Computed values

Compound, Space group, System, Theory, Result
Nb5C6, P63/mcm, -, MACE-MPA-0 (machine-learned potential), bulk modulus B 259 GPa
CrN, P-6m2, +2.4% biaxial strain in the (11-20) plane, AM05, "near-Fermi-level density of states (DOS, window half-width ≈ 0.2 eV) 0.668 states/eV per atom; ⟨vF⟩ 3.424 10⁵ m/s; strain energy 25.71 meV per atom; average in-plane normal stress (+ tensile, − compressive) 21.42 GPa"
Gd2RhGa8, P4/mmm, -, PBE+U, unit-cell parameter a 4.341 Å; c-axis length 11.24 Å
ordered Sn0.25Si0.75O2, P2/m, -, DFT (PBE), cell volume per atom 9.1 A^3/atom